ordered Sc0.25In0.25Al0.5N in P4/mmm by PET-MAD-S 1.6 (machine-learned potential) → energy of formation -1.0 eV per atom